DFT results

formula, system, functional, remark, result
ligand-exchange pathway from WCl6 + Al(C2H5)3 to W(C2H5)Cl5 + Al(C2H5)2Cl in the gas phase, -, ωB97M-V//ωB97X-D3(BJ), not checked against measurements, enthalpic barrier at 298 K from infinitely separated reactants along the singlet reaction path 53.4 kJ/mol
gas-phase reaction Co(acac)(cod) + H2 → CoH(cod) + Hacac, "acac: acetylacetonato, cod: 1,5-cyclooctadiene", ωB97M-V//PBE0-D3(BJ), not checked against measurements; the saddle lies below the separated products; a ground state's spin is unsure; oxidative addition wasn't searched, "enthalpy of activation, ΔH‡, at T = 298 K for a single step, with separated reactants as the zero of enthalpy 112.5 kJ/mol; ΔG‡ (298 K, 1 bar), one step, relative to separated reactants 148 kJ/mol; ΔG‡ (500 K, 1 bar), one step, relative to separated reactants 173 kJ/mol; ΔG‡ (700 K, 1 bar), one step, relative to separated reactants 200 kJ/mol"
the gas-phase reaction Sr(iPr-amd)2 + H2O → Sr(OH)(iPr-amd) + HiPr-amd, "iPr-amd: N,N'-diisopropylacetamidinato", ωB97M(2)//PBE0-D3(BJ), not checked against measurements; the saddle lies below the separated products; the reactants first form a complex; the barrier from the reactants' complex may be much higher, "enthalpy of activation, ΔH‡, at T = 298 K for a single step, with separated reactants as the zero of enthalpy -72.7 kJ/mol"
gas-phase reaction SiMeCl3 + NH3 → SiCl3(NH2) + CH4, -, ωB97M-V//PBE0-D3(BJ), not checked against measurements; the barrier from the reactants' complex may be much higher, "enthalpy of activation, ΔH‡, at T = 298 K for a single step, with separated reactants as the zero of enthalpy 205.6 kJ/mol; ΔG‡ (298 K, 1 bar), one step, relative to separated reactants 249 kJ/mol; ΔG‡ (500 K, 1 bar), one step, relative to separated reactants 280 kJ/mol; ΔG‡ (700 K, 1 bar), one step, relative to separated reactants 311 kJ/mol"
gas-phase reaction SiH2I2 → SiI2 + H2, -, ωB97M-V//PBE0-D3(BJ), this method missed its lab check on main-group barriers, "activation enthalpy ΔH‡ at 298 K, one step 262.2 kJ/mol"
gas-phase reaction Ru(chd)(CO)2 + Si(OH)2(OSiH3)2 → RuH(OSi(OH)(OSiH3)2)(chd)(CO)2, "second reactant: a molecular model of a geminal silanol; surface modeled: silica; chd: 1,3-cyclohexadiene", ωB97M-V//ωB97X-D3(BJ), not checked against measurements, enthalpic barrier at 298 K from infinitely separated reactants along the singlet reaction path 56.5 kJ/mol
the gas-phase silylation Cu(P(CH3)3)(acac) + SiH4 → Cu(P(CH3)3)(SiH3) + Hacac, "Hacac: acetylacetone (enol), acac: acetylacetonate", r²SCAN-D4//ωB97X-D3(BJ), not checked against measurements; the saddle lies below the separated products, enthalpic barrier at 298 K from infinitely separated reactants along the singlet reaction path 89.7 kJ/mol
ligand-exchange pathway from MoO2Cl2 + SiH2I2 to MoO2ClI + SiH2ClI in the gas phase, -, ωB97M-V//ωB97X-D3(BJ), not checked against measurements, enthalpic barrier at 298 K from infinitely separated reactants along the singlet reaction path 92.8 kJ/mol